DFT results

monoclinic β polymorph of Ga<sub>2</sub>O<sub>3</sub> (C2/m) with Ga-site Ge doping (site fraction 4.17%, dopant density 1.6×10²¹/cm³), periodic array of neutral dopants, site beside 4 O, at the undoped r2SCAN lattice, site symmetry m by r2SCAN meta-GGA (remark: not checked against measurements; another form is close in energy, and other methods may prefer it) -> lattice strain along a if the cell were freed 0.453 %, lattice strain along b if the cell were freed 0.166 %, lattice strain normal to a and b if the cell were freed 0.239 %, dopant lattice expansion coefficient β = (Δa/a)/N 1.80 Å3, theoretical lattice-strain contribution to the doping-induced band gap change -0.069 eV